First-principles data

An O atom (bonded to 1 In and 2 Ga; 3.85 Å from the defect) at interstitial H (charge -1; as a hydroxyl; nearest metals Ga at 2.7 Å, In at 2.8 Å, In at 2.8 Å, Zn at 2.9 Å and In at 2.9 Å) in amorphous InGaZnO4 was studied in LAK on r2SCAN geometries (remark: such values missed their lab check; a learned potential made the glass; it may ionize in a larger cell; metals trap two of the electrons, and in HSE06 such forms are almost never as stable as charge +1), where its ¹⁷O quadrupolar coupling constant C_Q equals 5.22 MHz.

An O atom (bonded to 2 In and 1 Ga at 1.84 to 2.14 Å) in amorphous In-Ga-Zn oxide (In:Ga:Zn = 5:1:3) (defect-free, quenched sample 2) was studied in r2SCAN with semicore states (remark: such values missed their lab check; a learned potential made the glass), where its ¹⁷O quadrupolar coupling constant C_Q equals 5.37 MHz.

An O atom (bonded to 1 Ga and 3 Zn; 2.86 Å from the defect) at an O vacancy (charge 0; the missing O was bonded to 2 In and 2 Zn; nearest metals Zn at 1.7 Å, In at 2.2 Å, In at 2.6 Å, Zn at 3.0 Å and Ga at 3.1 Å) in amorphous phase of In-Ga-Zn-O with 1:1:2 cation stoichiometry was studied in HSE06 on r2SCAN geometries (remark: such values missed their lab check; a learned potential made the glass), where its ¹⁷O quadrupolar coupling constant C_Q equals 2.51 MHz.

An O atom (bonded to 1 In and 3 Zn at 1.95 to 2.17 Å) in amorphous In-Ga-Zn oxide (In:Ga:Zn = 2:1:2) (defect-free, quenched sample 3) was studied in r2SCAN with semicore states (remark: such values missed their lab check; a learned potential made the glass), where its ¹⁷O quadrupolar coupling constant C_Q equals 1.09 MHz.

An O atom (bonded to 2 In and 1 Ga at 1.80 to 2.31 Å) in amorphous phase of In-Ga-Zn-O with 2:1:1 cation stoichiometry (quenched structure 6, no defects) was studied in r2SCAN with semicore states (remark: such values missed their lab check; a learned potential made the glass), where its ¹⁷O quadrupolar coupling constant C_Q equals 4.87 MHz.

An O atom (bonded to 3 In and 1 Zn; 2.73 Å from the defect) at an O vacancy holding one H (charge -1; as H on metal; the missing O was bonded to 2 In and 1 Ga; nearest metals In at 1.9 Å, In at 2.1 Å, Ga at 2.9 Å, In at 3.1 Å and Ga at 3.2 Å) in amorphous phase of In-Ga-Zn-O with 4:2:3 cation stoichiometry was studied in HSE06 on r2SCAN geometries (remark: such values missed their lab check; a learned potential made the glass; it may ionize in a larger cell; metals trap two of the electrons, and in HSE06 such forms are almost never as stable as charge +1; includes a lasting rearrangement of the glass; the sign means little, as η is near 1), where its ¹⁷O quadrupolar coupling constant C_Q equals -2.41 MHz.

Within LAK on r2SCAN geometries, an O atom (bonded to 4 In; 3.85 Å from the defect) at an O vacancy holding one H (charge +1; as H on metal; the missing O was bonded to 3 In; nearest metals In at 2.3 Å, In at 2.7 Å, In at 2.8 Å, In at 2.8 Å and In at 3.6 Å) in glassy In2O3 (remark: such values missed their lab check; a learned potential made the glass) is found to have a ¹⁷O quadrupolar coupling constant C_Q of 1.49 MHz.

An O atom (bonded to 2 In and 2 Ga at 1.88 to 2.54 Å) in amorphous phase of In-Ga-Zn-O with 2:2:1 cation stoichiometry (quenched structure 8, no defects) was studied in DFT-r2SCAN (remark: such values missed their lab check; a learned potential made the glass), where its ¹⁷O quadrupolar coupling constant C_Q equals 4.19 MHz and its EFG asymmetry parameter η equals 0.59.

Within LAK on r2SCAN geometries, an O atom (bonded to 4 Zn at 1.90 to 2.04 Å) in amorphous ternary oxide containing gallium and zinc in a mole ratio of 1 to 5 (quenched structure 2, no defects) (remark: such values missed their lab check; a learned potential made the glass) is found to have a ¹⁷O quadrupolar coupling constant C_Q of -1.80 MHz.

Within DFT-r2SCAN, an O atom (bonded to 3 In and 1 Zn; 2.76 Å from the defect) at interstitial H (charge -1; as H on metal; nearest metals In at 1.8 Å, In at 2.1 Å, Zn at 2.6 Å, Ga at 3.1 Å and In at 3.2 Å) in amorphous phase of In-Ga-Zn-O with 3:1:2 cation stoichiometry (remark: such values missed their lab check; a learned potential made the glass; usually not the lowest form at this charge; the sign means little, as η is near 1) is found to have a ¹⁷O quadrupolar coupling constant C_Q of -1.57 MHz and an EFG asymmetry parameter η of 0.98.

Within HSE06 on r2SCAN geometries, an O atom (bonded to 4 Zn; 3.49 Å from the defect) at interstitial H (charge +1; as a hydroxyl; nearest metals Zn at 2.5 Å, Zn at 2.5 Å, In at 2.6 Å, Zn at 2.7 Å and In at 2.7 Å) in amorphous phase of In-Ga-Zn-O with 1:1:4 cation stoichiometry (remark: such values missed their lab check; a learned potential made the glass; includes a lasting rearrangement of the glass) is found to have a ¹⁷O quadrupolar coupling constant C_Q of 2.62 MHz.

An O atom (bonded to 1 In and 3 Zn; 3.10 Å from the defect) at an O vacancy (charge 0; the missing O was bonded to 2 In and 2 Zn; nearest metals Zn at 1.6 Å, In at 2.0 Å, Zn at 2.1 Å, In at 2.3 Å and Zn at 3.4 Å) in amorphous ternary oxide containing indium and zinc in a mole ratio of 1 to 1 was studied in DFT-r2SCAN (remark: such values missed their lab check; a learned potential made the glass; it may ionize in a larger cell), where its ¹⁷O quadrupolar coupling constant C_Q equals 1.45 MHz and its EFG asymmetry parameter η equals 0.18.

Within LAK on r2SCAN geometries, an O atom (bonded to 3 In and 1 Ga; 2.97 Å from the defect) at an O vacancy holding two H (charge 0; as two H on metals; the missing O was bonded to 2 In and 2 Zn; nearest metals Zn at 1.9 Å, In at 2.2 Å, Zn at 2.5 Å, In at 2.5 Å and Zn at 3.0 Å) in amorphous In-Ga-Zn oxide (In:Ga:Zn = 3:1:1) (remark: such values missed their lab check; a learned potential made the glass) is found to have a ¹⁷O quadrupolar coupling constant C_Q of -1.22 MHz.

An O atom (bonded to 4 Ga; 3.99 Å from the defect) at interstitial H (charge +1; as a hydroxyl; nearest metals Ga at 2.3 Å, Zn at 2.5 Å, Ga at 2.5 Å, Ga at 2.5 Å and Zn at 2.8 Å) in amorphous phase of In-Ga-Zn-O with 1:4:1 cation stoichiometry was studied in DFT-r2SCAN (remark: such values missed their lab check; a learned potential made the glass), where its ¹⁷O quadrupolar coupling constant C_Q equals -2.90 MHz and its EFG asymmetry parameter η equals 0.13.

Within HSE06 on r2SCAN geometries, an O atom (bonded to 3 In and 1 Ga; 3.98 Å from the defect) at interstitial H (charge +1; as a hydroxyl; nearest metals In at 2.7 Å, In at 2.8 Å, In at 2.9 Å, In at 3.0 Å and In at 3.1 Å) in amorphous In-Ga-Zn oxide (In:Ga:Zn = 4:1:1) (remark: such values missed their lab check; a learned potential made the glass; includes a lasting rearrangement of the glass) is found to have a ¹⁷O quadrupolar coupling constant C_Q of -1.76 MHz.

Within DFT-r2SCAN, an O atom (bonded to 1 In and 2 Ga at 1.81 to 2.18 Å) in amorphous phase of In-Ga-Zn-O with 1:3:2 cation stoichiometry (quenched structure 4, no defects) (remark: such values missed their lab check; a learned potential made the glass) is found to have a ¹⁷O quadrupolar coupling constant C_Q of 5.37 MHz and an EFG asymmetry parameter η of 0.61.

Within DFT-r2SCAN, an O atom (bonded to 4 In; 2.68 Å from the defect) at an O vacancy holding two H (charge 0; as two H on metals; the missing O was bonded to 1 In and 2 Ga; nearest metals Ga at 1.8 Å, In at 2.1 Å, Ga at 2.9 Å, Ga at 3.0 Å and Ga at 3.3 Å) in amorphous ternary oxide containing indium and gallium in a mole ratio of 1 to 1 (remark: such values missed their lab check; a learned potential made the glass; includes a lasting rearrangement of the glass) is found to have a ¹⁷O quadrupolar coupling constant C_Q of -2.00 MHz and an EFG asymmetry parameter η of 0.71.

An O atom (bonded to 1 In and 3 Zn; 3.02 Å from the defect) at an O vacancy holding one H (charge -1; as H on metal; the missing O was bonded to 4 In; nearest metals In at 1.7 Å, In at 2.2 Å, In at 2.3 Å, In at 2.6 Å and In at 3.7 Å) in amorphous phase of In-Ga-Zn-O with 5:1:6 cation stoichiometry was studied in LAK on r2SCAN geometries (remark: such values missed their lab check; a learned potential made the glass; it may ionize in a larger cell; metals trap two of the electrons, and in HSE06 such forms are almost never as stable as charge +1; the sign means little, as η is near 1), where its ¹⁷O quadrupolar coupling constant C_Q equals -1.28 MHz.

An O atom (of a hydroxyl; neighbours Ga at 1.96 Å (which has 4 O), Ga at 2.15 Å (6 O), Ga at 2.25 Å (5 O); H at 0.979 Å; 0.98 Å from the defect) at interstitial H (charge +1; as a hydroxyl; nearest metals Ga at 2.5 Å, Ga at 2.7 Å, Ga at 2.8 Å, Ga at 2.8 Å and Ga at 2.8 Å) in glassy Ga2O3 was studied in HSE06 on r2SCAN geometries (remark: such values missed their lab check; a learned potential made the glass), where its ¹⁷O quadrupolar coupling constant C_Q equals -5.31 MHz and its EFG asymmetry parameter η equals 0.51.

An O atom (bonded to 2 Ga and 1 Zn at 1.84 to 1.99 Å) in amorphous phase of In-Ga-Zn-O with 1:2:1 cation stoichiometry (quenched structure 1, no defects) was studied in DFT-r2SCAN (remark: such values missed their lab check; a learned potential made the glass), where its ¹⁷O quadrupolar coupling constant C_Q equals 5.17 MHz and its EFG asymmetry parameter η equals 0.46.

An O atom (bonded to 2 In and 2 Zn; 3.17 Å from the defect) at an O vacancy holding two H (charge 0; as two H on metals; the missing O was bonded to 1 In and 3 Zn; nearest metals Zn at 2.1 Å, Zn at 2.1 Å, Zn at 2.3 Å, In at 2.3 Å and Zn at 3.2 Å) in amorphous ternary oxide containing indium and zinc in a mole ratio of 1 to 3 was studied in HSE06 on r2SCAN geometries (remark: such values missed their lab check; a learned potential made the glass), where its ¹⁷O quadrupolar coupling constant C_Q equals 1.83 MHz.

An O atom (bonded to 2 In and 1 Ga; to 2 In and 2 Ga without the defect; 3.25 Å from the defect) at an O vacancy holding two H (charge +2; as one H on metal and a hydroxyl; the missing O was bonded to 1 In and 2 Ga; nearest metals Ga at 1.7 Å, Ga at 2.2 Å, In at 2.4 Å, In at 3.2 Å and Ga at 3.4 Å) in amorphous In-Ga oxide (In:Ga = 3:1) was studied in HSE06 on r2SCAN geometries (remark: such values missed their lab check; a learned potential made the glass; includes a lasting rearrangement of the glass), where its ¹⁷O quadrupolar coupling constant C_Q equals 4.72 MHz.